Calculated properties

CrVO4-type indium phosphate by GGA-PBEsol -> magnetic moment 0.00 μB/atom
PdScSi (space group Pnma) by r²SCAN -> surface energy of the lowest termination of the easiest face 1.45 J/m², work function of the lowest termination of the easiest face 3.45 eV
AlW2B2 (space group P4/mbm) by r²SCAN -> magnetic moment 0.00 μB/atom
aluminum-doped 4H-SiC with a doping concentration of 10^19.4 cm⁻³, grown at 2200 °C, an anion share of 0.9 and a hydrogen pressure of 10^−1 bar by our DFT code (r2SCAN) (remark: hydrogen from H2 or its compound with the anion, whichever gives it the lower chemical potential; in holes, at the solubility limit) -> log10 of the doping limit per cm³ 20.64
V2InK3O8 (space group P-3m1) by r²SCAN -> electron self-trapping energy 0.83 eV, depth of the self-trapped electron's level 1.92 eV
VMgNaO4 (space group Pnma) by r²SCAN -> formation energy -2.66 eV/atom
GaAs (dopant: Be, doping density: 10^20.3/cm³, growth: 600 °C at anion share 0.7) by VASP (PBEsol) (remark: in holes, at the solubility limit) -> log10 of the doping limit per cm³ 20.65
Ba-doped Ga19In17N36 layer with a thickness of 10 nm by drift-diffusion with HSE06 capture coefficients and radiative matrix elements -> log10 of the internal quantum efficiency at 10 A/cm² -2.18 %
KRu2P2 (space group I4/mmm) by GGA-PBE -> density 4.87 g/cm³, energy above competing phases -184 meV/atom, cohesive energy 4.91 eV/atom, states at Fermi level 0.47 per eV per atom
Ca5Sb3F (space group P63/mcm) by r²SCAN -> volume 26.4 Å³/atom
(001) IrThTe surface (space group P4/nmm) by r2SCAN+rVV10 -> work function 5.67 eV
Na3SnSbO6 (space group P1) by r²SCAN -> density 4.68 g/cm³, energy above competing phases 46 meV/atom, cohesive energy 4.19 eV/atom